Computed values

formula	system	theory	remark	E_seg,min (from a bulk Rh substitutional site, negative if bound) [eV]
Zr at the Σ11 (113)[1-10] symmetric tilt grain boundary in fcc Rh	one solute atom per 0.84 nm²	PBEsol	the same calculation in r2SCAN missed its lab check	-0.32